Simulation summary

Compound	Symmetry	Functional	Remark	Result	experiment
AgCo2	#139	PBEsol	-	elastic constant C12 91.89 GPa; elastic constant C13 146.5 GPa; elastic constant C33 209.9 GPa; elastic constant C44 94.40 GPa; largest spin moment on one atom 1.629 μB; Poisson's ratio (Hill average) 0.319	-
GaScCu2O4	#164	PBEsol	doubtful	elastic constant C12 80.73 GPa	-
AlCuCo	#216	PBEsol	-	elastic constant C12 129.9 GPa; elastic constant C44 12.79 GPa; Poisson's ratio (Hill average) 0.462; longitudinal speed of sound in a polycrystal 4.970 km/s; transverse speed of sound in a polycrystal 1.326 km/s; elastic Debye temperature 188.4 K	-
AgCo	#187	LDA	-	elastic constant C12 167.8 GPa; elastic constant C13 109.6 GPa; elastic constant C33 270.7 GPa; elastic constant C44 45.26 GPa; largest spin moment on one atom 1.627 μB	-
PdCoFe2	#123	PBE	-	elastic constant C12 88.40 GPa; elastic constant C13 150.0 GPa; elastic constant C33 239.7 GPa; elastic constant C44 93.04 GPa; largest spin moment on one atom 2.856 μB	-
Al2CuCo	#123	PBEsol	-	elastic constant C12 106.7 GPa; elastic constant C13 141.6 GPa; elastic constant C33 187.9 GPa; elastic constant C44 126.6 GPa	-
CoRh	#187	PBEsol	-	elastic constant C12 167.0 GPa; elastic constant C13 134.8 GPa; elastic constant C33 439.2 GPa; elastic constant C44 104.1 GPa; largest spin moment on one atom 1.852 μB	-
SnFe3	#225	PBEsol	-	elastic constant C12 163.3 GPa; elastic constant C44 112.7 GPa; largest spin moment on one atom 2.587 μB; Poisson's ratio (Hill average) 0.367	SnFe3 (D0_19, P63/mmc): ordered moment 2.27 μB (for Fe, 77 K)